First-principles data

InAlO3 (space group R32) | DFT (PBEsol) | theoretical smallest direct gap 2.540 eV
Hf4SnPtS12, isolated sheet | HSEsol | theoretical smallest direct gap 2.179 eV
cubic BaZrO3 (space group Pm-3m) | GW (G0W0 from PBEsol) | theoretical smallest direct gap 4.944 eV [expt.: smallest direct gap = 5.3 eV (cubic perovskite, Γ-Γ)]
CdS (space group P63mc), on the lattice of CdSe | PBE0@PBE | theoretical smallest direct gap 2.496 eV [expt.: unstrained CdS (P63mc): band gap = 2.5 eV (298 K)]